DFT results

1. Si(110) with a monolayer of H (one on each outermost Si atom), etch step (*Si)SiH3 → *SiH + SiH2(g) (SiH2 leaving; once the site has reacted with 2 H2), 1.25 nm² surface cell: r2SCAN+rVV10 (remark: may include the relief of strain in an etched pit) r(Si–H) (newly formed bond, product) 1.49 Å